formula	system	functional	remark	quadrupole coupling C_Q of ¹⁷O [MHz]
low-density amorphous InGaZnO<sub>4</sub> (4.75 g/cm³)	O atom (bonded to 1 In, 1 Ga and 1 Zn; 2.98 Å from the defect) at an O vacancy holding two H (charge +2; as one H on metal and a hydroxyl; the missing O was bonded to 2 In, 1 Ga and 1 Zn; nearest metals Zn at 2.0 Å, Ga at 2.1 Å, In at 2.6 Å, In at 2.7 Å and Ga at 3.3 Å)	LAK on r²SCAN geometries	such values missed their lab check; a learned potential made the glass; the sign means little, as η is near 1	4.60